With LDA, we obtain for In3Al3As4P2 (Cm, no. 8) a conduction-band effective mass of 0.08 m_0. Calculations on C8H8Br4 (P2_1/c, no. 14) (external pressure of 2 GPa) with MS1 (remark: doubtful) yield a conduction-band effective mass of 2.07 m_0. Calculations on Mg6TiO8 (Fm-3m) (+2% uniaxial strain along [001]) with r2SCAN (remark: doubtful) yield a conduction-band effective mass of 3.15 m_0. Calculations on Rb2LaYO4 (P2/m) (on the lattice of K2LaYO4) with PBEsol yield a conduction-band effective mass of 0.60 m_0. Calculations on wurtzite MgTe (P63mc) with WC yield a conduction-band effective mass of 0.17 m_0. Calculations on CsClF6 (R-3, no. 148) with PBEsol+D3 (remark: doubtful) yield a conduction-band effective mass of 3.17 m_0. Calculations on AlGaO3 (C2/c) (+1.6% biaxial strain in the (001) plane, other dimensions held) with PBEsol yield a conduction-band effective mass of 0.31 m_0. Calculations on CO2 (P4_2/mnm, no. 136) (external pressure of 1 GPa) with r2SCAN+D3(BJ) yield a conduction-band effective mass of 0.72 m_0. Calculations on C10H4Br2N4S4 (P2_1/c, no. 14) (external pressure of 2 GPa) with r2SCAN+D3(BJ) yield a conduction-band effective mass of 1.55 m_0. Calculations on Mg4Sn4Te3SSe4 (P1) with PBEsol (remark: doubtful: the gap is so narrow that the bands may be inverted) yield a conduction-band effective mass of 0.23 m_0. With TASK, we obtain for GeFBr (C2/m, no. 12) (remark: doubtful) a conduction-band effective mass of 0.70 m_0. Calculations on ScB4N5 (I-4, no. 82) with mBJ (remark: doubtful) yield a conduction-band effective mass of 1.76 m_0.